With TPSS, we obtain for LiSr2NS (#123) a volume of 20.9 Å³/atom.
Calculations on AgCuIn2 (#38) with PET-OMat-S (machine-learned potential) yield a bulk modulus of 61 GPa.